First-principles data

With hybrid DFT (HSE06), we obtain for a substitutional manganese impurity at the silicon site in β-SiC (3C polytype, charge -2, spin 5/2, about Td symmetry, nucleus: C with 4 Si at 1.88 to 1.90 Å, 3.61 Å from the atom with the most spin, mean of 12 alike) an isotropic ¹³C hyperfine coupling a of 0.10 MHz, an axial ¹³C hyperfine coupling b (A∥ = a + 2b) of 0.38 MHz, a net spin on the atom (in its Voronoi cell) of 0.004 electrons and a net p spin on the atom (in its PAW sphere) of 0.001 electrons.
With hybrid DFT (HSE06), we obtain for a magnesium substitutional neighboring a beryllium substitutional in cubic diamond (C) (charge +1, spin 1/2, about Cs symmetry, nucleus: C with 3 C at 1.48 to 1.52 Å and 1 Mg at 2.02 Å, with the most spin, mean of 2 alike) an isotropic ¹³C hyperfine coupling a of 80.5 MHz, an axial ¹³C hyperfine coupling b (A∥ = a + 2b) of 48.6 MHz, a net spin on the atom (in its Voronoi cell) of 0.419 electrons, a net s spin on the atom (in its PAW sphere) of 0.020 electrons and a net p spin on the atom (in its PAW sphere) of 0.263 electrons.